First-principles data

With r2SCAN+U, we obtain for BaLaCoO4 [No. 19] a Co 3d orbital occupancy per atom of 6.9, a VBM-referenced center of mass of the occupied Co 3d partial DOS of -4.38 eV, an O 2p orbital occupancy per atom of 5.0 and a VBM-referenced center of mass of the occupied O 2p partial DOS of -2.06 eV. Calculations on Ag2HgO2 [No. 96] with r2SCAN shifted to the HSE06 gap yield a theoretical onset–gap separation (E_onset − E_gap) of 0.76 eV, a photon energy at which the direct absorption coefficient reaches 10 μm⁻¹ of 2.81 eV, a linear absorption coefficient (direct transitions, 589 nm) of 0.89 per μm and an ideal solar conversion efficiency of a 0.5 micron thick PV cell without phonon-assisted absorption of 15.6 %. Calculations on Ca2LaZn4 [No. 71] with r²SCAN yield a density of electronic states at εF of 0.74 per eV per atom. Calculations on Na2B2O4(OH)4·6H2O [No. 2] with r2SCAN+rVV10 yield a C11 of 53.4 GPa, a C12 of 21.4 GPa, a C13 of 20.7 GPa, a C22 of 61.0 GPa, a C23 of 31.7 GPa and a C33 of 51.0 GPa.